Calculated properties

## SSeW (space group P-3m1, no. 164)
WC results
electron effective mass: 0.49 m_0